1. SnGeO4 (No. 31), (1 0 0) slab, slab thickness = 9.3 Å: DFT (PBE) average nearest-neighbor distance ⟨d_NN⟩ 1.904 Å, height difference between the highest and lowest nuclei in the film 8.344 Å, shortest interatomic distance 1.779 Å
2. W2MoReS8 (No. 6), nanosheet, 2 ML: PBE+D3(BJ) average nearest-neighbor distance ⟨d_NN⟩ 2.402 Å, distance between the outermost atomic planes 9.216 Å, mean interlayer d-spacing 6.039 Å
3. AlOF (No. 59), nanosheet, 3 ML: PBE+D3(BJ) average nearest-neighbor distance ⟨d_NN⟩ 1.858 Å, distance between the outermost atomic planes 15.88 Å, mean interlayer d-spacing 5.910 Å
4. TaNbC2 (P-6m2), (11-20) surface, 3.7 Å film: DFT (PBEsol) average nearest-neighbor distance ⟨d_NN⟩ 2.053 Å, height difference between the highest and lowest nuclei in the film 2.893 Å, shortest interatomic distance 1.997 Å
5. NbRu2Al (No. 123), (1 1 0) slab, slab thickness = 6.5 Å: DFT-LDA average nearest-neighbor distance ⟨d_NN⟩ 2.567 Å, height difference between the highest and lowest nuclei in the film 4.536 Å, shortest interatomic distance 2.490 Å
6. CrCS (No. 31), (1 0 0) slab, slab thickness = 5.8 Å: DFT (PBEsol) (remark: doubtful) average nearest-neighbor distance ⟨d_NN⟩ 1.784 Å, height difference between the highest and lowest nuclei in the film 5.014 Å, shortest interatomic distance 1.691 Å
7. Mo2S3Se (No. 12), nanosheet, 2 ML: r2SCAN+D3(BJ) average nearest-neighbor distance ⟨d_NN⟩ 2.420 Å, distance between the outermost atomic planes 9.569 Å, mean interlayer d-spacing 6.402 Å
8. PtCoO2 (R-3m), (11-20) surface, 8.6 Å film: DFT (PBE) average nearest-neighbor distance ⟨d_NN⟩ 1.913 Å, height difference between the highest and lowest nuclei in the film 7.107 Å, shortest interatomic distance 1.861 Å
9. NiAl5 (No. 10), (0 0 1) slab, slab thickness = 13.1 Å: r2SCAN meta-GGA average nearest-neighbor distance ⟨d_NN⟩ 2.569 Å, height difference between the highest and lowest nuclei in the film 11.18 Å, shortest interatomic distance 2.510 Å
10. InGa4P5 (No. 44), (1 0 0) slab, slab thickness = 7.9 Å: DFT (PBE) average nearest-neighbor distance ⟨d_NN⟩ 2.378 Å, height difference between the highest and lowest nuclei in the film 6.491 Å, shortest interatomic distance 2.343 Å
11. β-Ga2O3, (1 0 0) slab, slab thickness = 18.2 Å: DFT (PBE) average nearest-neighbor distance ⟨d_NN⟩ 1.889 Å, height difference between the highest and lowest nuclei in the film 16.30 Å, shortest interatomic distance 1.850 Å
12. TlAlBr4 (No. 12), nanosheet, 2 ML: rev-vdW-DF2 average nearest-neighbor distance ⟨d_NN⟩ 2.627 Å, distance between the outermost atomic planes 8.809 Å, mean interlayer d-spacing 5.680 Å